Calculated properties

SnGeTe2 (Pmc21); rVV10; ρ 5.802 g/cm3; average nearest-neighbor distance 2.869 Å; length of lattice vector a 4.393 Å; lattice parameter b 4.752 Å; c 12.24 Å; mean bond length between the Te site and its 3 nearest neighbours 2.943 Å